Simulation summary

r2SCAN+rVV10 predicts that Sn3WO6 (tin tungsten oxide) (C2/c, #15) has a shear modulus of 19 GPa and a Young's modulus of 49 GPa. r2SCAN predicts that Ta6Mo5Fe intermetallic (Immm, #71) has a shear modulus of 91 GPa and a Young's modulus of 241 GPa. r2SCAN gives Ag3TaS4 (silver tantalum sulfide) (P-43m, #215) a shear modulus of 11 GPa and a Young's modulus of 28 GPa. r2SCAN predicts that Pb2CdRuO6 (lead cadmium ruthenium oxide) (C2/m, #12) has a shear modulus of 31 GPa and a Young's modulus of 86 GPa. r2SCAN gives SmCuIn intermetallic (P-62m, #189) a shear modulus of 32 GPa and a Young's modulus of 85 GPa. r2SCAN+rVV10 predicts that K3GdI6 (potassium gadolinium iodide) (P21/c, #14) has a shear modulus of 5 GPa and a Young's modulus of 13 GPa. r2SCAN gives Zr6NiGa2 intermetallic (P-62m, #189) a shear modulus of 56 GPa and a Young's modulus of 143 GPa. r2SCAN predicts that Fe3CoB4 (iron cobalt boride) (Pm, #6) has a shear modulus of 159 GPa and a Young's modulus of 391 GPa. r2SCAN predicts that Nb4AlC2 (niobium aluminum carbide) (Cmcm, #63) has a shear modulus of 114 GPa and a Young's modulus of 291 GPa. r2SCAN+U predicts that Ba2VO4 (barium vanadium oxide) (P21/c, #14) has a shear modulus of 33 GPa and a Young's modulus of 85 GPa. r2SCAN+rVV10 gives Ag8Hg3AuGe4Te8S8 (P1) a shear modulus of 12 GPa and a Young's modulus of 34 GPa. r2SCAN predicts that NaYSi4 (I-4m2) has a shear modulus of 40 GPa and a Young's modulus of 103 GPa. r2SCAN predicts that Pd5Ag2Bi intermetallic (I4/mmm, #139) has a shear modulus of 38 GPa and a Young's modulus of 104 GPa. r2SCAN gives Ba2ThHf6O16 (barium thorium hafnium oxide) (R-3, #148) a shear modulus of 75 GPa and a Young's modulus of 197 GPa. r2SCAN gives Li3MgMnN3 (lithium magnesium manganese nitride) (R-3, #148) a shear modulus of 34 GPa and a Young's modulus of 90 GPa. r2SCAN gives D019 GaTi3 (non-spin-polarized) a shear modulus of 59.4 GPa and a Young's modulus of 154 GPa.